DFT results

crystal, symmetry, system, method, remark, ionization energy [eV], measured
ordered SnS0.5Se1.5, Cm, "sheet, 1 layer", PBE+D3(BJ), doubtful, 5.97, -
YAl3N4, Cm, "(010) surface, 6.6 Å film", HSE06@PBE, -, 5.23, -
ordered SrZr0.5Ti0.5O3(100) surface, I4/m, 8.5 Å film, r²SCAN, -, 6.26, -
ordered Mg0.5Zn0.5S0.5Se0.5(11-20) surface, P3m1, 4.1 Å film, SCAN, -, 6.61, -
ordered RbCl0.5Br0.5(110) surface, P4/mmm, 8.7 Å film, PBE0@PBE, -, 6.68, -
MoTe4Br, -, "neutral V_Mo in a sheet, 36-atom cell", GGA-PBEsol, -, 5.02, -
Sc2InN3(100) surface, C2/m, 13.6 Å film, GGA-PBEsol, -, 4.13, -
Bi2Te3, R-3m, "sheet, 3 layers", DFT-LDA, -, 5.19, Bi2Te3 (R-3m): ionisation energy = 5.3 eV (photoemission threshold)